DFT results

A neutral palladium vacancy defect (v_Pd) (site 3 of 3) in La2Pd4GeAs3 (P-4m2, No. 115) (30 atoms per supercell) was studied in GGA-PBEsol, where its density of states N(E) averaged over approximately E_F ± 0.4 eV equals 0.467 states/eV per atom. Within LAK, a neutral tantalum vacancy defect (Va_Ta) (next to 1 Al, 12 Cr and 3 Ta) in Ta3VCr7Al (P3m1, No. 156) (36 atoms per supercell) is found to have a density of states N(E) averaged over approximately E_F ± 0.4 eV of 0.810 states/eV per atom. Within r²SCAN, a neutral ruthenium vacancy defect (v_Ru) in Ru2GeSn (P4/mmm, No. 123) (32 atoms per supercell) is found to have a density of states N(E) averaged over approximately E_F ± 0.4 eV of 0.321 states/eV per atom. MgPtGa3 (I4mm, No. 107) was studied in GGA-PBEsol, where its density of states N(E) averaged over approximately E_F ± 0.4 eV equals 0.335 states/eV per atom. Within r2SCAN+SOC, indium-site antimony (Sb_In) (site 1 of 2) in In3Ga2Te5 (C2/m, No. 12) (11.1% Sb substitution) is found to have a density of states N(E) averaged over approximately E_F ± 0.4 eV of 0.398 states/eV per atom. Within GGA-PBEsol, carbon-site phosphorus (P_C) (site 1 of 7) in Nb2W2Mo3C7 (P3m1, No. 156) (14.3% P substitution) is found to have a density of states N(E) averaged over approximately E_F ± 0.4 eV of 0.337 states/eV per atom. Within r2SCAN+rVV10+SOC, Hf4CN2 (P1, No. 1) is found to have a density of states N(E) averaged over approximately E_F ± 0.4 eV of 0.279 states/eV per atom. Within r²SCAN, niobium-site molybdenum (Mo_Nb) in Ba3FeNb2O9 (P-3m1, No. 164) (1/6 substitution) (remark: doubtful) is found to have a density of states N(E) averaged over approximately E_F ± 0.4 eV of 0.136 states/eV per atom, a DOS spin polarization near E_F of -99.40 %, a cell spin magnetic moment of 11 Bohr magnetons and a maximum site-projected spin moment of 3.769 Bohr magnetons. Within LDA, mercury-site gold (Au_Hg) in Pd5HgP (P4/mmm, No. 123) (1/4 substitution) is found to have a density of states N(E) averaged over approximately E_F ± 0.4 eV of 0.458 states/eV per atom. Within TM, Hf3S3Se2Te (P3m1) (remark: doubtful) is found to have a density of states N(E) averaged over approximately E_F ± 0.4 eV of 0.178 states/eV per atom. A neutral zirconium vacancy defect (v_Zr) (next to 2 C and 4 N) in ZrNbCN (Pmm2, No. 25) (32 atoms per supercell) was studied in GGA-PBEsol, where its density of states N(E) averaged over approximately E_F ± 0.4 eV equals 0.332 states/eV per atom. Within r²SCAN, Ti4Ta4C7N (C2/m, No. 12) (pair in the close arrangement) is found to have a density of states N(E) averaged over approximately E_F ± 0.4 eV of 0.286 states/eV per atom. Within r2SCAN+SOC, niobium-site hafnium (Hf_Nb) (site 2 of 2) in TaNb2WP4 (Pmm2, No. 25) (1/8 substitution) is found to have a density of states N(E) averaged over approximately E_F ± 0.4 eV of 0.298 states/eV per atom. Gallium-site silicon (Si_Ga) in Zr2InGa2 (P4/mbm, No. 127) (25% Si substitution) was studied in GGA-PBEsol, where its density of states N(E) averaged over approximately E_F ± 0.4 eV equals 0.583 states/eV per atom. Within HSE, sulfur-site bromine (Br_S) (site 1 of 2) in Sn4AsSeS2 (P2/m, No. 10) (1/8 substitution) is found to have a density of states N(E) averaged over approximately E_F ± 0.4 eV of 0.237 states/eV per atom. A neutral zirconium vacancy defect (v_Zr) (site 3 of 3) in Zr3TiAs4 (P3m1, No. 156) (32 atoms per supercell) was studied in mBEEF, where its density of states N(E) averaged over approximately E_F ± 0.4 eV equals 0.430 states/eV per atom. Within LDA, Nb3VN4 (P3m1, No. 156) is found to have a density of states N(E) averaged over approximately E_F ± 0.4 eV of 0.511 states/eV per atom. A neutral gold vacancy defect (v_Au) in Y3AuAl3Si2 (P31m, No. 157) (54 atoms per supercell) was studied in TM, where its density of states N(E) averaged over approximately E_F ± 0.4 eV equals 0.424 states/eV per atom. Within GFN1-xTB (tight binding), a neutral platinum antisite on the niobium site (Pt_Nb) (site 2 of 2) in a sheet of PtSnNb2S8 (36 atoms per supercell) is found to have a density of states N(E) averaged over approximately E_F ± 0.4 eV of 0.377 states/eV per atom. Nitrogen-site hydrogen (H_N) (site 4 of 4) in Hf3Ti4N7 (R-3m, No. 166) (14.3% H substitution) was studied in rev-vdW-DF2, where its density of states N(E) averaged over approximately E_F ± 0.4 eV equals 0.401 states/eV per atom. Within MS1, Ba2CaIn2Sb4 (C2/m, No. 12) (remark: doubtful) is found to have a density of states N(E) averaged over approximately E_F ± 0.4 eV of 0.240 states/eV per atom. Within GGA-PBEsol, a neutral Ir-on-Al antisite (next to 8 Rh) in IrRh2Al3 (P4/mmm) (24-atom cell) is found to have a density of states N(E) averaged over approximately E_F ± 0.4 eV of 0.435 states/eV per atom. Within GGA-PBEsol, tin-site silicon (Si_Sn) in SnGe5 (P21/m, No. 11) (1/8 substitution) is found to have a density of states N(E) averaged over approximately E_F ± 0.4 eV of 0.076 states/eV per atom. Ta5Ti2C7 (R-3m, No. 166) was studied in r²SCAN, where its density of states N(E) averaged over approximately E_F ± 0.4 eV equals 0.286 states/eV per atom.